{"compound": "CsRbTe", "space_group": "F-43m", "system": "neutral Cs-site vacancy (V_Cs), periodic cell with 24 atoms", "method": "optB88-vdW", "calculated widest gap near the Fermi level [eV]": 1.854, "calculated gap between filled and empty levels [eV]": 0.000}
{"compound": "TaVMo2O11", "space_group": "R3m", "system": "nanosheet, 2L", "method": "rev-vdW-DF2", "calculated smallest direct gap [eV]": 0.970}
{"compound": "SrAgCrSe3", "space_group": "P21/m", "method": "r²SCAN+rVV10", "calculated widest gap near the Fermi level [eV]": 0.457, "calculated gap between filled and empty levels [eV]": 0.457}
{"compound": "TiWO5", "space_group": "Cm", "system": "(010) surface, 5.7 Å film", "method": "HISS", "electron affinity [eV]": 4.95}
{"compound": "La2Rh4GaSn3", "space_group": "C222", "system": "Pb substituting for Sn (4-fold site), 1 in 9", "method": "BEEF-vdW", "remark": "doubtful: it includes the strain energy of another functional's geometry", "substitution energy [eV]": 0.98}
{"compound": "Rh2B", "space_group": "Pnma", "system": "(010) facet, 5.7 Å slab", "method": "DFT-r2SCAN", "calculated band gap [eV]": 0.00}
{"compound": "K3MoSe4", "space_group": "I-43m", "method": "DFT-r2SCAN", "net moment [μB/atom]": 0.12}
{"compound": "RhSeSO8", "space_group": "Cm", "method": "vdW-DF", "remark": "doubtful: it includes the strain energy of another functional's geometry", "energy of mixing from RhS2O8 and RhSe2O8 in the C2/m structure [meV/atom]": 0.556}
{"compound": "Ti3S", "space_group": "Cmcm", "system": "Cl incorporated on the S sublattice (Cl_S), substituted fraction x = 1/6", "method": "r²SCAN+D3(BJ)-ATM", "density of states within about 0.4 eV of the Fermi level [states/eV per atom]": 0.738}
{"compound": "Pt3NiAl4", "space_group": "P4/mmm", "system": "neutral Pt-site vacancy (V_Pt) (8-fold site), periodic cell with 32 atoms", "method": "DFT-HSE06", "density of states within about 0.4 eV of the Fermi level [states/eV per atom]": 0.296}
{"compound": "Sc3Ru2Pt", "space_group": "P4/mmm", "method": "DFT-HSE06", "remark": "doubtful: it includes the strain energy of another functional's geometry", "energy of formation [eV/atom]": -1.03}
{"compound": "SrAgCu2Sb2", "space_group": "P-3m1", "system": "(10-10) surface, 15.2 Å film", "method": "HISS", "remark": "doubtful: it includes the strain energy of another functional's geometry", "surface energy [J/m2]": 0.73}